DFT results

SrMg2Sn2 (space group P4/nmm) by PET-OMAD-S (machine-learned potential) -> V/N 27.3 Å³ per atom